Calculated properties

Task: estimate the DFT (r2SCAN) result for orthorhombic Sn7Zn2Ba3 [Cmmm].
Answer: average net Bader charge per Ba atom 1.20 e, average net Bader charge per Zn atom -0.13 e and average net Bader charge per Sn atom -0.48 e

Q: What does DFT (r2SCAN) give for tetragonal Cu2CaGeSi [I4mm]?
A: The maximum ρλ over the transport axes is 14.3 ×10⁻¹⁶ Ω m².

Q: What does hybrid DFT (HSE06) give for rhombohedral VMn3Cl8 [R-3m]?
A: The computed minimum vertical gap between the valence and conduction bands is 3.92 eV.

Q: What does DFT (r2SCAN) give for tetragonal Al2CuZr8 [P4/mmm]?
A: The ε2 at 0.5 eV excluding the intraband (Drude) term is 86, the ε2 at 0.75 eV excluding the intraband (Drude) term is 62, the ε2 at 1 eV excluding the intraband (Drude) term is 48, the ε2 at 1.25 eV excluding the intraband (Drude) term is 41, the ε2 at 1.5 eV excluding the intraband (Drude) term is 31 and the ε2 at 2 eV excluding the intraband (Drude) term is 23.

Task: estimate the r²SCAN+U result for orthorhombic WCr2BiO8 [Cmmm].
Answer: second-order elastic constant C11 446 GPa, second-order elastic constant C12 22.7 GPa, second-order elastic constant C13 129 GPa, second-order elastic constant C22 393 GPa, second-order elastic constant C23 138 GPa and second-order elastic constant C33 406 GPa

Task: estimate the hybrid DFT (HSE06) result for YTiO3F [C2/m].
Answer: computed energy gap 5.27 eV

Q: What does DFT (r2SCAN) give for monoclinic AuIr2Mg8 [C2/m]?
A: The real part of the dielectric function at 633 nm is -6.5 and the dielectric loss factor ε″ at 633 nm wavelength is 17.

Q: What does r²SCAN+rVV10 give for Rb2AgCmBr6 [Fm-3m]?
A: The net magnetisation is 0.00 μB per formula unit.